We ran r2SCAN+rVV10 on one Ne atom in amorphous Si40O40N18C10H14 cell representing SiOCN with 11 at.% H (most stable site in a single supercell, center 2.57 Å from the nearest unperturbed host atom, shortest guest–host distance d(Ne–H) = 2.57 Å, static) (remark: the glass is a bond-switching model) and found that its largest harmonic wavenumber of the guest species with the host immobilized is 60 cm-1, its guest harm. vib. freq. (2nd highest, glass fixed) is 40 cm-1 and its 3rd highest harmonic vibrational wavenumber of the guest in the rigid glass is 30 cm-1.
When the reaction Hf(MeCp)2Me(OMe) → Hf(MeCp)2(OMe)* + Me* (Hf(MeCp)2Me(OMe) = methoxo(methyl)bis(methylcyclopentadienyl)hafnium) at a full inhibitor layer of ethanol (bound by EtOH → C2H5O* + ½ H2; 6.7 per nm²) on bare tungsten(110) (1.48 nm² supercell, gas pressure 10 Pa) is calculated with transition-state theory on rev-vdW-DF2//r2SCAN+rVV10 (remark: not checked against measurements; an unconfirmed saddle; the inhibitors move aside, over an unknown barrier; with estimated vibrations), the log10 of the rate constant from the adsorbed state in s⁻¹ at 250 °C is -16.3.
We ran r2SCAN with HSE06 band edges on In substituting for Hf in tetragonal hafnium(IV) silicate (space group I41/amd, tetragonal) (Δμ_i = 0 for all elements, relative to the elemental phases) (remark: not checked against measurements) and found that its E_form (E_F at midgap) is 6.16 eV and its favored charge state for the Fermi level at the gap center is -1 e.
We ran HSE06 ΔSCF on r2SCAN+rVV10 geometries on an F atom (bonded to Ta; F-Ta 1.83 Å) of intact adsorbed TaF5 on bare Si(100), with buckled dimers (p(2×2)) (coverage 0.85 per nm²) (remark: its lab check passed, but had no case like this; partly dissociated, with a bond stretched by over 18%; less sure, as electrons probably drifted into a level that the hole pulls down) and found that its F 1s BE (vs. E_vac of the adsorbate-free surface, one-point calibration to experiment) is 691.51 eV.
When a Ga atom (bonded to 4 O; 3.57 Å from the defect) at interstitial H (charge -1; as H on metal; nearest metals Zn at 1.6 Å, Ga at 2.2 Å, Ga at 2.4 Å, Ga at 2.9 Å and Ga at 3.0 Å) in amorphous oxide of Ga and Zn in the atomic ratio 1:1 is calculated with LAK on r2SCAN geometries (remark: such values missed their lab check; a learned potential made the glass; usually not the lowest form at this charge; the sign means little, as η is near 1), the nuclear quadrupole coupling constant C_Q of ⁷¹Ga is 13.7 MHz.
When the gas-phase ion-pair dissociation e⁻ + GeCl3 → GeCl2⁺ + Cl⁻ + e⁻ is calculated with CCSD(T)//ωB97X-D3(BJ) (remark: not checked against measurements), the 0 K thermochemical threshold energy is 8.52 eV.
We ran ωB97X-D3(BJ) on gaseous OsF2⁺ (sextet, cation of: osmium difluoride) and found that its harmonic normal-mode frequency no. 1 of 4 counted from the lowest is 86 cm-1, its harmonic normal-mode frequency no. 2 of 4 counted from the lowest is 90 cm-1, its harmonic normal-mode frequency no. 3 of 4 counted from the lowest is 749 cm-1 and its harmonic normal-mode frequency no. 4 of 4 counted from the lowest is 765 cm-1.
When the reaction Ti(N(CH3)2)(Cp)* → Ti(N(CH3)2)* + (Cp)* on Si/Ti-terminated C54-TiSi2(131) (axes a < b < c) is calculated with optB88-vdW//rev-vdW-DF2 (remark: the same calculation in rev-vdW-DF2 missed its lab check; a much lower path may exist; the saddle is mainly another motion than the bond's breaking), the activation energy (E_a) relative to the adsorbed reactant state is 2.13 eV.